Computed values

When the point defect Feᵢ in hexagonal GaN (charge +1, spin 3/2, about C3v symmetry, nucleus: Ga with 4 N at 1.86 to 2.09 Å and 1 Fe at 2.29 Å, 2.29 Å from the atom with the most spin, mean of 3 alike) is calculated with HSE06 (remark: the isotropic part lacks core polarization), the ⁶⁹Ga A-tensor eigenvalue of least magnitude is -34.2 MHz, the intermediate-magnitude principal value of the ⁶⁹Ga hyperfine tensor is -35.6 MHz and the largest-magnitude principal value of the ⁶⁹Ga hyperfine tensor is -35.9 MHz.